Within LDA, (La, Ga) co-substituted perovskite SrTiO<sub>3</sub> (2 La on Sr sites and 2 Ga on Ti sites per 8 formula units) (one quasi-random cell, stress-free, space group Amm2, pseudocubic axes a ≤ b ≤ c, single domain at 0 K and fixed strain) (remark: the same calculation in r2SCAN+rVV10 missed its lab check; functionals disagree on whether it's polar; the cell is polar, so this may be a frozen ferroelectric's response; omits the quantum motion that keeps real SrTiO3 non-polar) is found to have an a-axis large-signal dielectric constant κ for a ±1 MV/cm field swing of 124, a field-induced polarization along a at 1 MV/cm of 10.85 μC/cm² and a volumetric energy density on charging to 1 MV cm⁻¹ along a of 4.43 J/cm³. Be-doped rock-salt MgO (4 Be replacing Mg in 16 formula units) (one quasi-random cell, (111) film at -1% biaxial strain, space group P1, pseudocubic axes a ≤ b ≤ c, single domain at 0 K and fixed strain) was studied in r²SCAN+rVV10 with PBEsol's Born charges and ε∞ (remark: not checked against measurements; for one orientation of the dopants; r2SCAN+rVV10 misses the rise in permittivity seen in real (Be,Mg)O films), where its out-of-plane differential permittivity averaged over fields from −1 to +1 MV/cm equals 8.89, its out-of-plane ΔP at 1 MV/cm equals 0.70 μC/cm² and its energy density ∫E dP on charging to 1 MV/cm along the surface normal equals 0.35 J/cm³. rutile-type TiO<sub>2</sub> with 2 substitutional Y on the Ti sublattice and 1 vacancy on the O sublattice per 8-formula-unit cell (lowest-energy configuration found, relaxed at zero stress, space group Imm2, ideal rutile axes a ≤ b, single domain, clamped, 0 K) was studied in GGA-PBEsol (remark: the same calculation in r2SCAN+rVV10 missed its lab check; undoped rutile TiO2 comes out much too soft), where its effective k value along c over ±1 MV/cm equals 45.4, its induced polarization along c at 1 MV/cm equals 3.93 μC/cm² and its volumetric capacitive energy density at 1 MV cm⁻¹ along c equals 1.96 J/cm³. the perovskite polymorph of LaLuO<sub>3</sub> ((001) thin film, -1% in-plane biaxial strain, P21/m, pseudocubic setting with a ≤ b, single domain, clamped cell, 0 K) was studied in GGA-PBEsol (remark: not checked against measurements), where its out-of-plane differential permittivity averaged over fields from −1 to +1 MV/cm equals 30.4, its out-of-plane ΔP at 1 MV/cm equals 2.60 μC/cm² and its energy density ∫E dP on charging to 1 MV/cm along the surface normal equals 1.31 J/cm³.